DFT results

Crystal & Symmetry & Case & Theory & Remark & Calculated direct band gap [eV] \\
\hline
ordered YTa$_{0.5}$Nb$_{0.5}$O$_4$ & C2 & ε_[100] = +2.4%, uniaxial & HSE06@PBE & - & 5.931 \\
BAlP$_2$ & R3m & - & HSE06@PBE & - & 2.370 \\
Ti$_2$ZrPb$_3$O$_9$ & Pmm2 & biaxially strained by +1% in the (001) plane & r2SCAN & - & 2.652 \\
Al$_5$GaN$_3$P$_3$ & Cm & biaxially strained by -1% in the (001) plane & PBEsol & - & 0.311 \\
Ca2GeO4 & P-3m1 & - & PBE & - & 3.758 \\
ordered In$_{0.75}$Ga$_{0.25}$AlO$_3$ & R3 & external pressure of 20 GPa & PBE & - & 3.237 \\
BiAsSe$_2$Te & - & sheet, lattice parameters set to BiSbSe$_2$Te values & GLLB-SC & - & 1.706 \\
full-Heusler AlFe$_2$Ta & - & - & GW (G0W0 from PBEsol) & doubtful: the step to a band edge, which was taken from another method's bands, may not hold here & 0.615 \\
SnTi$_3$O$_8$ & C2/m & biaxially strained by +1.2% in the (001) plane & LDA & - & 1.604 \\
ordered Sn$_{0.25}$Ge$_{0.5}$Si$_{0.25}$O$_2$ & Pmmm & - & HSE06@PBE & - & 2.970 \\
LiAgClBr & P3m1 & biaxially strained by +2% in the (10-10) plane & r2SCAN & - & 2.505 \\
InScYN$_3$ & P3m1 & - & GW (G0W0 from PBE) & - & 2.883 \\